## tetragonal RbAcTa₂O₇ (#123)
r2SCAN meta-GGA results
rigidity modulus: 30.2 GPa
elastic modulus (E): 81.4 GPa
ν: 0.35
ρ_calc: 7.58 g/cm3
B: 82.0 GPa
universal anisotropy: 16

## tetragonal Ti₅Ta₂FeCo₂ (#127)
r2SCAN meta-GGA results
plasma frequency ωp: 2.98 eV
rms band velocity at the Fermi level: 2.27 ×10⁵ m/s
ρλ: 14.2 ×10⁻¹⁶ Ω m²
smallest principal plasma frequency: 1.92 eV
largest intraband plasma frequency: 4.40 eV
resistivity × MFP along the best axis: 7.07 ×10⁻¹⁶ Ω m²

## Ba3Zn3Si2 (Cmcm)
r2SCAN meta-GGA results
optical reflectivity R at 450 nm: 38 %
optical reflectivity R at 550 nm: 43 %
optical reflectivity R at 633 nm: 46 %
optical reflectivity R at 650 nm: 47 %

## L10 TaIr
r2SCAN meta-GGA results
calculated SOC-corrected band gap: 0.00 eV

## monoclinic C₁₇H₁₅BrO₄ (#7)
r²SCAN+rVV10 results
C 2p PDOS per atom integrated over occupied states: 2.7
centre of gravity of the occupied C 2p states with respect to the top of the valence band: -4.96 eV
H 1s PDOS per atom integrated over occupied states: 0.7
centre of gravity of the occupied H 1s states with respect to the top of the valence band: -5.28 eV
O 2p PDOS per atom integrated over occupied states: 4.4
centre of gravity of the occupied O 2p states with respect to the top of the valence band: -4.32 eV

## BaAuIn (P-6m2)
r2SCAN meta-GGA results
volume-specific absorption cross-section σ_abs/V of a small sphere in H₂O (400–700 nm): 39 μm²/μm³
volume-specific absorption cross-section σ_abs/V of a small sphere in H₂O (700–1350 nm): 8.3 μm²/μm³

## NaYAt4 (P2/m)
r²SCAN+rVV10 results
Vzz at the Na nucleus: 0.25 ×10²¹ V/m²
EFG asymmetry parameter η at the Na site: 0.47
magnitude of CQ(Na): 0.641 MHz
Na NQR frequency ν_NQR (highest line): 0.332 MHz
Vzz at the Y nucleus: -4.06 ×10²¹ V/m²
EFG asymmetry parameter η at the Y site: 0.06

## MgPuN2 (C2/m)
r2SCAN meta-GGA results
calculated Eg: 0.5 eV